The reaction O-Hf(NEtMe)3* + HCOOH → O-Hf(NEtMe)2(O2CH)* + HNEtMe (co-reactant's ligand exchange; following O-H* + Hf(NEtMe)4 → O-Hf(NEtMe)3* + HNEtMe; the grafted Hf is bonded to one O and one OH of the surface) on silanol-terminated SiO₂(101) in the α-cristobalite structure, α_OH = 4.9 OH/nm² (single silanols only) (1.63 nm² cell) was studied in transition-state theory on rev-vdW-DF2//r2SCAN+rVV10 (remark: r2SCAN+rVV10 missed its lab check on barriers; a higher saddle may lie on the way; a lower path may exist; the saddle may be that of another motion), where its log rate (base 10, s⁻¹ per free site) with the gas at 1 Torr as the initial state, at 100 °C equals 2.0, its log rate (base 10, s⁻¹ per free site) with the gas at 1 Torr as the initial state, at 200 °C equals 1.6, its log rate (base 10, s⁻¹ per free site) with the gas at 1 Torr as the initial state, at 300 °C equals 1.4, its log rate (base 10, s⁻¹ per free site) with the gas at 1 Torr as the initial state, at 400 °C equals 1.3, its log10 of the surface reaction rate constant in s⁻¹, starting from the adsorbed state, at 100 °C equals 5.6 and its log10 of the surface reaction rate constant in s⁻¹, starting from the adsorbed state, at 200 °C equals 7.0.

The reaction Si3H8(g) + H* → SiH3* + Si2H6(g) (exchange with a surface group; the molecule's Si atom gives one of its own H atoms to the leaving group, and takes the surface's) at a surface Si atom on H-covered Si(001)-2×1, strained by −3.0% in its plane (2.22 nm² cell) was studied in transition-state theory on r2SCAN+rVV10 (remark: not checked against measurements; a higher saddle may lie on the way; a lower path may exist), where its log rate (base 10, s⁻¹ per free site) with the gas at 1 Torr as the initial state, at 400 °C equals -10.4, its log rate (base 10, s⁻¹ per free site) with the gas at 1 Torr as the initial state, at 600 °C equals -7.6, its log rate (base 10, s⁻¹ per free site) with the gas at 1 Torr as the initial state, at 800 °C equals -5.8, its log rate (base 10, s⁻¹ per free site) with the gas at 1 Torr as the initial state, at 1000 °C equals -4.6, its log10 of the surface reaction rate constant in s⁻¹, starting from the adsorbed state, at 400 °C equals -1.0 and its log10 of the surface reaction rate constant in s⁻¹, starting from the adsorbed state, at 600 °C equals 2.2.